Compound	Space group	Theory	Result
orthorhombic Y₄N₂Te₃	Pnnm	DFT-r2SCAN	density 5.44 g/cm^3; cohesion energy 5.39 eV/atom
full-Heusler Co₂FeSn	-	DFT-r2SCAN	density 9.17 g/cm^3; energy relative to the most stable decomposition products 59 meV atom⁻¹; cohesion energy 4.40 eV/atom; electronic DOS g(EF) 0.14 per eV per atom